DFT results

Crystal  Space group  Theory  Formation energy [eV per atom]  expt.
orthorhombic La2Ni2Sn3Sb  Pmma, orthorhombic  DFT (r2SCAN)  -0.7  -
orthorhombic TbIrSe3  Pnma, orthorhombic  r2SCAN+rVV10  -1.1  -
tetragonal LuTi2Ni4Pd5  P4/mmm, tetragonal  DFT (r2SCAN)  -0.5  -
scrutinyite-type stannic oxide  -  hybrid DFT (HSE06)  -1.7  SnO2 (tetragonal, P42/mnm): formation enthalpy -580.7 kJ/mol (298 K)
Pt9Au6B2  P31m  DFT (r2SCAN)  -0.1  -
tetragonal CsThCo4Ge2P2  P4/mmm, tetragonal  DFT (r2SCAN)  -0.5  -
monoclinic MgBe19S20  Cc, monoclinic  DFT (r2SCAN)  -1.2  -
rhombohedral Ti8C4H  R-3m, rhombohedral  DFT (r2SCAN)  -0.8  -
Cs2CaGeO4  I-4  DFT (r2SCAN)  -2.2  -
hexagonal NaY3CuAu3Si4  P63/mmc, hexagonal  DFT-PBEsol  -0.6  -
rhombohedral Ir4Ge3Sb6Se3  R-3, rhombohedral  r2SCAN+rVV10  -0.4  -
BeB12H12  C2/c  DFT (r2SCAN)  -0.2  -
orthorhombic Rb2PdTe2  Immm, orthorhombic  r2SCAN+rVV10  -0.9  -
trigonal Li3Sc4O5  P-3m1, trigonal  r2SCAN+rVV10  -2.6  -
triclinic ordered Hg17.5Cd0.5O19  P1, triclinic  hybrid DFT (HSE06)  -0.3  -
trigonal Ti2ReNi2Ga  P-3m1, trigonal  DFT-PBEsol  -0.5  -
tetragonal Cs2Ba25Ti2O28  P4mm, tetragonal  r2SCAN+rVV10  -2.8  -
tetragonal Ti4Al2Sb  P4/nmm, tetragonal  DFT (r2SCAN)  -0.5  -
Fe6B5C  Amm2  DFT (r2SCAN)  -0.1  -
triclinic Li16Zn8Al16Se39  P1, triclinic  r2SCAN+rVV10  -1.1  -
Dion–Jacobson CsBa2Ta3O10  -  r2SCAN+rVV10  -3.2  -
monoclinic K2Cu2ThS4  C2/m, monoclinic  DFT (r2SCAN)  -1.4  -
triclinic barium bismuthate (BaBiO3)  P-1, triclinic  DFT-PBEsol  -1.8  -
Co10Ge3Si7  P21  DFT (r2SCAN)  -0.3  -